Formula; Symmetry; Case; Functional; Remark; Result; lab value
Ca2In4S7O; R3m; -; r2SCAN+D3(BJ)-ATM; -; average electron effective mass 0.29 mₑ; -
corundum-type V2O3; -; -; OFR2; doubtful: it includes the strain energy of another functional's geometry; formation energy -2.45 eV atom⁻¹; formation enthalpy = -1210 kJ/mol (298 K)
Ba2AuO2Br; R-3m, #166; -; PBEsol; -; static relative permittivity 9.0; -
GaVO4; F-43m, #216; -; r2SCAN+D3(BJ); -; calculated E_gap 3.98 eV; -
FeSi; Pm-3m; at 3 GPa; AM05; -; "density of states N(E) averaged over approximately EF ± 0.2 eV 0.355 states/eV per atom; mean Fermi velocity ⟨vF⟩ 1.902 10⁵ m/s"; -
MgNi; P4/mmm, #123; -; PBEsol; -; formation energy -0.11 eV atom⁻¹; -
NiS6F2; C2/m, #12; -; r2SCAN+rVV10; -; lowest zone-center optical phonon frequency (negative if imaginary) 60.74 cm⁻¹; -
ordered Mg0.25Zn0.75Se0.25S0.25Te0.5; Pm, #6; -; PBEsol; -; atomic volume 25.2 Å³ per atom; -
VFeSb; F-43m; +0.5% uniaxial strain along [001]; PET-OMat-S (machine-learned potential); -; "strain energy per atom 0.273 meV per atom; uniaxial tensile stress (negative in compression) 1.139 GPa"; -
Ti2GaSb3; P-4m2; -; r²SCAN; -; resistivity ρ at 300 K 34.7 μΩ cm; -
Mg2CdO3; P-3m1, #164; (10-10)-plane biaxial strain: -1.6%; PET-MAD-S 1.6 (machine-learned potential); -; "strain energy per atom 5.559 meV per atom; mean in-plane normal stress in the tension-positive convention -5.382 GPa"; -
Ga2NAs; P3m1, #156; (0001)-plane biaxial strain: -1%; PET-MAD-S 1.6 (machine-learned potential); -; atomic volume 16.4 Å³ per atom; -